Relaxed structures from a DFT study of P substituting for Si at the coincidence interface of Si-terminated NiSi2(111) with Si-terminated 3C-SiC(111)

They can include metastable forms and reference structures, such as a clean host or a free molecule. Learned potentials proposed many of the starting structures, and made any amorphous part.

A periodic cell (C52Ni36PSi123), relaxed in r2SCAN with the first 53 atoms held:
212
Lattice="11.424 0 0 -5.712 9.8935 0 0 0 22.908" pbc="T T T"
Ni 3.898 2.085 0.01
Ni 7.672 2.325 0.01
Ni 5.577 5.473 0.01
Ni 0.246 2.235 0.47
Ni -3.891 8.561 0.47
Ni 3.656 8.981 0.47
Ni -1.801 5.4 0.63
Ni 1.938 5.625 0.63
Ni -0.126 8.751 0.63
Si 2.005 0.93 0.915
Si 9.618 1.262 0.915
Si 5.524 7.69 0.915
Si 5.745 1.11 0.989
Si 3.809 4.361 0.989
Si 7.593 4.412 0.989
Si 0.129 4.414 1.189
Si -1.945 7.572 1.189
Si 1.827 7.79 1.189
Si -5.708 9.89 19.834
Si 3.042 0.821 20.099
Si 6.178 1.5 20.095
Si 9.194 2.215 20.099
Si 0.776 2.957 20.073
Si 3.931 3.791 20.095
Si 7.038 4.592 20.095
Si -1.379 5.365 20.126
Si 1.758 6.009 20.126
Si 4.911 6.846 20.099
Si -3.531 7.741 20.073
Si -0.368 8.403 20.126
Si 2.766 9.079 20.073
C 9.785 0.465 20.57
C 1.231 1.185 20.57
C 6.131 8.233 20.57
C 4.431 2.074 20.747
C 7.415 2.792 20.747
C -1.005 3.548 20.674
C 2.133 4.172 20.678
C 5.301 5.017 20.747
C -3.157 5.958 20.678
C 0.004 6.592 20.711
C 3.144 7.24 20.674
C -2.128 8.987 20.674
C 1.035 9.646 20.678
Si -5.708 9.89 22.236
Si 5.716 3.294 22.285
Si -1.512 3.404 22.504
Si 1.989 3.573 22.499
Si -3.604 6.383 22.499
Si 3.522 6.873 22.504
Si -1.999 9.499 22.504
Si 1.626 9.821 22.499
Si 0.004 6.592 22.613
Si 3.83 2.172 2.429
Si 7.63 2.223 2.429
Si 5.686 5.488 2.427
Si 0.046 2.204 2.694
Si -3.82 8.749 2.694
Si 3.781 8.824 2.694
Si -1.864 5.471 2.823
Si 1.907 5.535 2.823
Si -0.034 8.768 2.823
Ni 5.735 1.138 3.34
Ni 3.839 4.352 3.339
Ni 7.569 4.388 3.339
Ni 1.995 1.093 3.372
Ni 9.479 1.173 3.372
Ni 5.667 7.613 3.371
Ni 0.037 4.386 3.572
Ni -1.925 7.663 3.57
Ni 1.895 7.722 3.572
Si 5.714 3.291 4.105
Si 5.713 9.887 4.054
Si 7.613 0.037 4.204
Si -1.908 3.317 4.2
Si 1.946 3.275 4.205
Si 3.792 6.572 4.201
Si 7.582 6.563 4.203
Si -1.878 9.88 4.201
Si 0.002 6.59 4.339
Si 1.928 1.104 5.734
Si 5.699 1.104 5.684
Si 9.507 1.111 5.734
Si 3.827 4.405 5.684
Si 7.623 4.376 5.684
Si 5.713 7.671 5.734
Si 0.031 4.384 5.867
Si -1.921 7.674 5.867
Si 1.903 7.72 5.868
Ni -5.708 9.891 6.315
Ni 5.717 3.295 6.4
Ni 7.558 0.011 6.542
Ni -1.877 3.314 6.528
Ni 1.952 3.34 6.541
Ni 7.639 6.532 6.541
Ni 3.785 6.602 6.529
Ni -1.894 9.861 6.528
Ni 0.005 6.592 6.681
Si 3.841 2.181 7.167
Si 7.618 2.226 7.167
Si 5.691 5.474 7.165
Si 0.047 2.112 7.316
Si -3.899 8.795 7.315
Si 3.861 8.87 7.316
Si -1.904 5.461 7.414
Si 1.938 5.503 7.413
Si -0.022 8.81 7.414
Si 5.716 3.295 8.752
Si 7.519 0.027 8.901
Si -1.795 3.286 8.872
Si 1.984 3.366 8.9
Si 7.646 6.49 8.9
Si 3.767 6.688 8.873
Si -1.959 9.804 8.872
P 0.005 6.593 9.031
Ni 3.873 2.162 9.373
Ni 7.618 2.266 9.373
Ni 5.657 5.458 9.372
Ni 0.163 2.181 9.614
Ni -3.895 8.659 9.614
Ni 3.741 8.935 9.616
Ni -1.778 5.381 9.863
Ni 1.946 5.652 9.86
Ni -0.155 8.743 9.863
Si 2.175 1.028 10.318
Si 5.757 1.188 10.274
Si 9.447 1.361 10.318
Si 3.872 4.312 10.273
Si 7.52 4.385 10.273
Si 5.523 7.494 10.318
Si -5.708 9.889 10.317
Si 0.208 4.269 10.487
Si -2.109 7.579 10.487
Si 1.911 7.927 10.487
Si -1.342 5.31 12.433
Si 1.789 6.069 12.433
Si -0.433 8.4 12.432
Si 2.992 0.826 12.585
Si 6.113 1.489 12.585
Si 9.217 2.169 12.585
Si 0.798 3.122 12.588
Si 3.955 3.854 12.585
Si 7.082 4.541 12.586
Si 4.941 6.889 12.585
Si -3.397 7.641 12.589
Si 2.615 9.014 12.587
Si -5.707 9.89 12.649
C 0.004 6.593 13.053
C 9.642 0.411 13.214
C 1.257 1.338 13.214
C 4.36 2.061 13.166
C 7.464 2.737 13.166
C -0.966 3.531 13.175
C 2.187 4.327 13.176
C 5.326 5.086 13.166
C -3.049 5.836 13.177
C 3.142 7.283 13.175
C 6.252 8.135 13.214
C -2.161 8.964 13.175
C 0.877 9.615 13.176
Si 0.004 6.593 15.003
Si 9.65 0.461 15.09
Si 1.295 1.305 15.09
Si 4.38 2.042 15.079
Si 7.47 2.763 15.079
Si -0.92 3.55 15.061
Si 2.187 4.323 15.074
Si 5.3 5.079 15.079
Si -3.053 5.837 15.074
Si 3.102 7.313 15.061
Si 6.204 8.118 15.09
Si -2.168 8.914 15.061
Si 0.879 9.617 15.074
C 4.847 0.267 15.693
C 7.902 0.985 15.694
C -0.479 1.781 15.655
C 2.623 2.556 15.694
C 5.716 3.295 15.684
C 8.773 4.055 15.693
C 0.416 4.822 15.659
C 3.529 5.561 15.693
C 6.623 6.342 15.694
C -1.735 7.121 15.659
C 1.332 7.834 15.659
C 4.413 8.579 15.655
C -3.921 9.417 15.655
Si -0.476 1.777 17.53
Si 4.415 8.584 17.53
Si -3.926 9.416 17.53
Si 4.841 0.262 17.59
Si 7.909 0.981 17.586
Si 2.616 2.552 17.587
Si 5.716 3.295 17.591
Si 8.78 4.053 17.591
Si 0.414 4.82 17.576
Si 3.528 5.569 17.591
Si 6.623 6.35 17.587
Si -1.736 7.124 17.576
Si 1.335 7.833 17.576
C -5.708 9.89 18.007
C 3.086 0.797 18.188
C 6.154 1.515 18.203
C 9.194 2.265 18.188
C 0.826 3.036 18.168
C 3.957 3.805 18.203
C 7.038 4.563 18.203
C -1.34 5.343 18.208
C 1.758 6.053 18.208
C 4.869 6.821 18.188
C -3.487 7.659 18.168
C -0.406 8.381 18.208
C 2.673 9.082 18.168

A periodic cell (C52Ni36PSi123), relaxed in r2SCAN with the first 53 atoms held:
212
Lattice="11.424 0 0 -5.712 9.8935 0 0 0 22.908" pbc="T T T"
Ni 3.898 2.085 0.01
Ni 7.672 2.325 0.01
Ni 5.577 5.473 0.01
Ni 0.246 2.235 0.47
Ni -3.891 8.561 0.47
Ni 3.656 8.981 0.47
Ni -1.801 5.4 0.63
Ni 1.938 5.625 0.63
Ni -0.126 8.751 0.63
Si 2.005 0.93 0.915
Si 9.618 1.262 0.915
Si 5.524 7.69 0.915
Si 5.745 1.11 0.989
Si 3.809 4.361 0.989
Si 7.593 4.412 0.989
Si 0.129 4.414 1.189
Si -1.945 7.572 1.189
Si 1.827 7.79 1.189
Si -5.708 9.89 19.834
Si 3.042 0.821 20.099
Si 6.178 1.5 20.095
Si 9.194 2.215 20.099
Si 0.776 2.957 20.073
Si 3.931 3.791 20.095
Si 7.038 4.592 20.095
Si -1.379 5.365 20.126
Si 1.758 6.009 20.126
Si 4.911 6.846 20.099
Si -3.531 7.741 20.073
Si -0.368 8.403 20.126
Si 2.766 9.079 20.073
C 9.785 0.465 20.57
C 1.231 1.185 20.57
C 6.131 8.233 20.57
C 4.431 2.074 20.747
C 7.415 2.792 20.747
C -1.005 3.548 20.674
C 2.133 4.172 20.678
C 5.301 5.017 20.747
C -3.157 5.958 20.678
C 0.004 6.592 20.711
C 3.144 7.24 20.674
C -2.128 8.987 20.674
C 1.035 9.646 20.678
Si -5.708 9.89 22.236
Si 5.716 3.294 22.285
Si -1.512 3.404 22.504
Si 1.989 3.573 22.499
Si -3.604 6.383 22.499
Si 3.522 6.873 22.504
Si -1.999 9.499 22.504
Si 1.626 9.821 22.499
Si 0.004 6.592 22.613
Si 3.831 2.172 2.429
Si 7.631 2.222 2.43
Si 5.69 5.488 2.426
Si 0.054 2.203 2.696
Si -3.819 8.753 2.696
Si 3.79 8.826 2.694
Si -1.861 5.483 2.824
Si 1.911 5.538 2.821
Si -0.032 8.773 2.824
Ni 5.732 1.138 3.349
Ni 3.841 4.353 3.336
Ni 7.577 4.39 3.333
Ni 2.003 1.097 3.393
Ni 9.484 1.176 3.374
Ni 5.673 7.608 3.38
Ni 0.04 4.388 3.56
Ni -1.925 7.677 3.583
Ni 1.901 7.727 3.565
Si 5.72 3.297 4.095
Si -5.707 9.885 4.059
Si 7.616 0.039 4.202
Si -1.901 3.321 4.197
Si 1.948 3.283 4.207
Si 3.791 6.574 4.203
Si 7.59 6.562 4.213
Si -1.875 9.883 4.233
Si 0.006 6.594 4.327
Si 5.699 1.107 5.698
Si 9.513 1.111 5.734
Si 3.828 4.417 5.678
Si 7.638 4.38 5.677
Si 5.712 7.664 5.738
Si 1.932 1.105 5.753
Si 0.036 4.389 5.851
Si -1.92 7.687 5.881
Si 1.907 7.724 5.858
Ni 5.715 9.886 6.32
Ni 5.729 3.312 6.386
Ni 7.563 0.013 6.541
Ni -1.862 3.323 6.529
Ni 1.949 3.362 6.546
Ni 3.775 6.603 6.538
Ni -3.765 6.521 6.559
Ni -1.892 9.867 6.589
Ni 0.009 6.586 6.661
Si 3.851 2.227 7.142
Si 7.627 2.233 7.154
Si 5.692 5.481 7.165
Si 0.054 2.109 7.312
Si -3.924 8.77 7.32
Si 3.858 8.871 7.331
Si -1.867 5.466 7.449
Si 1.912 5.521 7.442
Si 0.009 8.771 7.415
Si 5.724 3.285 8.74
Si 7.512 0.042 8.898
Si -1.77 3.27 8.867
Si 2 3.345 8.893
Si 7.641 6.466 8.909
Si 3.762 6.683 8.875
P -2.007 9.796 8.906
Si -0.005 6.599 9.016
Ni 3.891 2.118 9.357
Ni 7.642 2.279 9.359
Ni 5.645 5.443 9.372
Ni 0.186 2.159 9.613
Ni -3.884 8.627 9.639
Ni 3.708 8.924 9.643
Ni 1.95 5.635 9.848
Ni -0.198 8.785 9.85
Ni -1.776 5.345 9.873
Si 2.172 1.024 10.332
Si 5.806 1.226 10.292
Si 9.452 1.357 10.322
Si 3.873 4.282 10.271
Si 7.516 4.375 10.283
Si 5.515 7.479 10.324
Si 5.709 9.868 10.31
Si 0.207 4.271 10.454
Si -2.077 7.511 10.497
Si 1.851 7.891 10.455
Si -1.355 5.305 12.424
Si 1.79 6.068 12.425
Si -0.444 8.405 12.43
Si 2.997 0.82 12.591
Si 6.119 1.492 12.599
Si 9.217 2.168 12.585
Si 0.794 3.126 12.578
Si 3.952 3.849 12.586
Si 7.077 4.539 12.591
Si 4.938 6.885 12.587
Si -3.4 7.639 12.591
Si 2.611 9.006 12.571
Si 5.714 9.886 12.645
C -0.001 6.59 13.041
C 9.638 0.406 13.21
C 1.257 1.338 13.205
C 4.361 2.057 13.169
C 7.465 2.738 13.173
C -0.967 3.53 13.171
C 2.184 4.325 13.172
C 5.321 5.082 13.168
C -3.056 5.834 13.18
C 3.139 7.282 13.17
C 6.249 8.132 13.214
C -2.167 8.961 13.179
C 0.876 9.612 13.171
Si 0.002 6.59 14.996
Si 9.648 0.458 15.087
Si 1.294 1.304 15.086
Si 4.379 2.04 15.082
Si 7.47 2.763 15.083
Si -0.921 3.549 15.058
Si 2.185 4.321 15.071
Si 5.297 5.077 15.08
Si -3.056 5.836 15.076
Si 3.099 7.313 15.057
Si 6.201 8.117 15.09
Si -2.171 8.912 15.064
Si 0.879 9.614 15.071
C 4.846 0.265 15.691
C 7.901 0.983 15.693
C -0.48 1.779 15.651
C 2.622 2.555 15.692
C 5.715 3.293 15.686
C 8.773 4.054 15.693
C 0.414 4.821 15.656
C 3.526 5.561 15.69
C 6.621 6.341 15.695
C -1.736 7.12 15.658
C 1.33 7.832 15.655
C 4.411 8.578 15.654
C -3.923 9.417 15.654
Si -0.477 1.776 17.528
Si 4.413 8.583 17.53
Si -3.928 9.416 17.53
Si 4.841 0.261 17.59
Si 7.909 0.98 17.586
Si 2.615 2.551 17.586
Si 5.715 3.294 17.592
Si 8.78 4.052 17.591
Si 0.413 4.819 17.574
Si 3.526 5.568 17.589
Si 6.621 6.349 17.587
Si -1.736 7.123 17.575
Si 1.333 7.832 17.574
C -5.709 9.889 18.006
C 3.085 0.797 18.187
C 6.153 1.514 18.203
C 9.193 2.264 18.187
C 0.825 3.035 18.166
C 3.955 3.805 18.202
C 7.038 4.562 18.203
C -1.34 5.343 18.208
C 1.756 6.053 18.207
C 4.867 6.82 18.188
C -3.488 7.659 18.167
C -0.406 8.38 18.208
C 2.672 9.081 18.167

A periodic cell (C52Ni36PSi123), relaxed in r2SCAN with the first 53 atoms held:
212
Lattice="11.424 0 0 -5.712 9.8935 0 0 0 22.908" pbc="T T T"
Ni 3.898 2.085 0.01
Ni 7.672 2.325 0.01
Ni 5.577 5.473 0.01
Ni 0.246 2.235 0.47
Ni -3.891 8.561 0.47
Ni 3.656 8.981 0.47
Ni -1.801 5.4 0.63
Ni 1.938 5.625 0.63
Ni -0.126 8.751 0.63
Si 2.005 0.93 0.915
Si 9.618 1.262 0.915
Si 5.524 7.69 0.915
Si 5.745 1.11 0.989
Si 3.809 4.361 0.989
Si 7.593 4.412 0.989
Si 0.129 4.414 1.189
Si -1.945 7.572 1.189
Si 1.827 7.79 1.189
Si -5.708 9.89 19.834
Si 3.042 0.821 20.099
Si 6.178 1.5 20.095
Si 9.194 2.215 20.099
Si 0.776 2.957 20.073
Si 3.931 3.791 20.095
Si 7.038 4.592 20.095
Si -1.379 5.365 20.126
Si 1.758 6.009 20.126
Si 4.911 6.846 20.099
Si -3.531 7.741 20.073
Si -0.368 8.403 20.126
Si 2.766 9.079 20.073
C 9.785 0.465 20.57
C 1.231 1.185 20.57
C 6.131 8.233 20.57
C 4.431 2.074 20.747
C 7.415 2.792 20.747
C -1.005 3.548 20.674
C 2.133 4.172 20.678
C 5.301 5.017 20.747
C -3.157 5.958 20.678
C 0.004 6.592 20.711
C 3.144 7.24 20.674
C -2.128 8.987 20.674
C 1.035 9.646 20.678
Si -5.708 9.89 22.236
Si 5.716 3.294 22.285
Si -1.512 3.404 22.504
Si 1.989 3.573 22.499
Si -3.604 6.383 22.499
Si 3.522 6.873 22.504
Si -1.999 9.499 22.504
Si 1.626 9.821 22.499
Si 0.004 6.592 22.613
Si 3.83 2.173 2.43
Si 7.629 2.223 2.43
Si 5.686 5.488 2.428
Si 0.046 2.201 2.694
Si -3.822 8.751 2.693
Si 3.785 8.825 2.694
Si -1.869 5.469 2.823
Si 1.912 5.533 2.823
Si -0.033 8.773 2.823
Ni 5.734 1.144 3.348
Ni 3.845 4.349 3.348
Ni 7.564 4.384 3.348
Ni 1.997 1.097 3.378
Ni 9.476 1.173 3.378
Ni 5.67 7.611 3.378
Ni 0.037 4.384 3.563
Ni -1.927 7.665 3.562
Ni 1.898 7.724 3.564
Si 5.714 3.291 4.126
Si 5.714 9.888 4.054
Si 7.61 0.035 4.208
Si -1.906 3.319 4.203
Si 1.946 3.279 4.209
Si 3.79 6.573 4.203
Si 7.586 6.562 4.208
Si -1.877 9.878 4.203
Si 0.002 6.59 4.322
Si 1.923 1.102 5.734
Si 5.696 1.104 5.694
Si 9.511 1.107 5.734
Si 3.828 4.409 5.694
Si 7.626 4.375 5.694
Si 5.714 7.677 5.734
Si 0.032 4.386 5.855
Si -1.919 7.674 5.855
Si 1.902 7.72 5.856
Ni -5.708 9.891 6.319
Ni 5.718 3.296 6.442
Ni -1.867 3.326 6.535
Ni 3.772 6.605 6.536
Ni -1.889 9.849 6.535
Ni 1.946 3.36 6.552
Ni -3.763 6.529 6.552
Ni 1.833 9.889 6.552
Ni 0.005 6.593 6.661
Si 3.811 2.167 7.143
Si 7.647 2.207 7.142
Si 5.694 5.509 7.141
Si 0.051 2.114 7.32
Si -3.9 8.792 7.319
Si 3.859 8.872 7.321
Si -1.869 5.477 7.444
Si 1.908 5.526 7.442
Si -0.025 8.773 7.444
P 5.715 3.296 8.752
Si 7.516 0.04 8.903
Si -1.801 3.288 8.871
Si 1.996 3.361 8.902
Si 7.635 6.482 8.903
Si 3.767 6.683 8.872
Si -1.955 9.807 8.871
Si 0.005 6.592 9.016
Ni 3.919 2.178 9.353
Ni 7.58 2.298 9.352
Ni 5.647 5.41 9.352
Ni 0.165 2.191 9.625
Ni -3.889 8.652 9.625
Ni 3.731 8.934 9.629
Ni -1.783 5.375 9.863
Ni 1.952 5.649 9.86
Ni -0.157 8.749 9.863
Si 2.189 1.045 10.311
Si 5.755 1.157 10.297
Si 9.425 1.365 10.312
Si 3.846 4.328 10.296
Si 7.547 4.399 10.296
Si 5.53 7.474 10.311
Si -5.709 9.89 10.309
Si 0.198 4.304 10.463
Si -2.075 7.569 10.463
Si 1.886 7.901 10.464
Si -1.346 5.306 12.428
Si 1.794 6.068 12.428
Si -0.433 8.406 12.427
Si 2.992 0.829 12.582
Si 6.115 1.492 12.596
Si 9.215 2.168 12.582
Si 0.791 3.126 12.577
Si 3.957 3.852 12.596
Si 7.079 4.541 12.597
Si 4.944 6.888 12.582
Si -3.391 7.645 12.578
Si 2.615 9.007 12.576
Si -5.707 9.891 12.643
C 0.004 6.593 13.044
C 9.641 0.409 13.209
C 1.256 1.34 13.208
C 4.362 2.061 13.17
C 7.463 2.738 13.17
C -0.968 3.529 13.171
C 2.184 4.324 13.173
C 5.326 5.085 13.17
C -3.05 5.84 13.174
C 3.145 7.282 13.171
C 6.255 8.135 13.208
C -2.161 8.966 13.171
C 0.881 9.614 13.173
Si 0.005 6.592 14.997
Si 9.651 0.46 15.086
Si 1.295 1.305 15.086
Si 4.38 2.042 15.082
Si 7.47 2.763 15.082
Si -0.92 3.549 15.058
Si 2.185 4.321 15.072
Si 5.3 5.079 15.082
Si -3.053 5.84 15.073
Si 3.103 7.313 15.058
Si 6.205 8.119 15.086
Si -2.169 8.915 15.058
Si 0.882 9.616 15.072
C 4.848 0.266 15.691
C 7.903 0.985 15.693
C -0.48 1.78 15.652
C 2.623 2.556 15.693
C 5.716 3.295 15.686
C 8.773 4.057 15.691
C 0.415 4.822 15.656
C 3.528 5.561 15.691
C 6.623 6.343 15.693
C -1.734 7.122 15.656
C 1.333 7.833 15.656
C 4.414 8.579 15.652
C -3.921 9.418 15.652
Si -0.476 1.777 17.529
Si 4.415 8.584 17.529
Si -3.926 9.416 17.528
Si 4.841 0.262 17.59
Si 7.91 0.981 17.586
Si 2.616 2.552 17.586
Si 5.716 3.295 17.592
Si 8.78 4.053 17.59
Si 0.413 4.82 17.574
Si 3.527 5.569 17.59
Si 6.623 6.351 17.586
Si -1.735 7.125 17.574
Si 1.335 7.833 17.574
C -5.708 9.89 18.006
C 3.086 0.797 18.187
C 6.154 1.515 18.203
C 9.194 2.266 18.187
C 0.825 3.036 18.167
C 3.956 3.805 18.203
C 7.038 4.563 18.203
C -1.34 5.344 18.207
C 1.757 6.053 18.207
C 4.868 6.821 18.187
C -3.487 7.66 18.167
C -0.405 8.38 18.207
C 2.674 9.082 18.167
